Simulation summary

We ran PBEsol on Ga2PbSe2Te2 (Cccm) and found that its average electron effective mass is 0.22 m₀. We ran rVV10 on C8H7ClO2Ru (P-1) (+3% biaxial strain in the (001) plane) and found that its average electron effective mass is 2.67 m₀. We ran LDA on C4H2N10O7 (Pc) (remark: doubtful) and found that its average electron effective mass is 7.66 m₀. When AgCN (R3m) (+1% biaxial strain in the (11-20) plane) is calculated with HSE06+D3, the average electron effective mass is 0.68 m₀. When 2H-AlN (+4.5% shear strain between [1-100] and [11-20]) is calculated with r2SCAN, the average electron effective mass is 0.31 m₀. When Br6I3LiRb2 (C2/m) is calculated with HSE06, the average electron effective mass is 0.79 m₀. We ran PBEsol on Mg2TiSiN4 (Pmc21) and found that its average electron effective mass is 3.93 m₀. When bct-BN is calculated with r2SCAN, the average electron effective mass is 0.42 m₀.